Simulation summary

r2SCAN run on Sc3MgZr2 [P4/mmm] finished: reflectivity at 450 nm = 51 %, reflectivity at 550 nm = 55 %, reflectivity at 633 nm = 57 %, reflectivity at 650 nm = 57 %
r2SCAN run on rhombohedral HfTiN2 (hafnium titanium nitride) [No. 166] finished: reflectivity at 450 nm = 45 %, reflectivity at 550 nm = 75 %, reflectivity at 633 nm = 85 %, reflectivity at 650 nm = 86 %